## InGaZnO4 [P2/m, #10], defect pair of tungsten substituting for indium and an indium monovacancy, row-ordered Ga/Zn, charge state 0, at two In sites, one coordinated by 6 O (2.15–2.21 Å), the other by 6 O (2.17–2.23 Å)
r2SCAN results
remark: such values missed their lab check, which had only other elements
In 3d initial-state CLS (binding-energy scale, perfect-crystal reference) of one atom at a distance of 2.8 Å from the defect centre: 0.44 eV
In 3d initial-state CLS (binding-energy scale, perfect-crystal reference) of one atom at a distance of 4.2 Å from the defect centre: -0.38 eV
In 3d initial-state CLS (binding-energy scale, perfect-crystal reference) of one atom at a distance of 4.3 Å from the defect centre: -0.51 eV
In 3d initial-state CLS (binding-energy scale, perfect-crystal reference) of one atom at a distance of 4.8 Å from the defect centre: -0.58 eV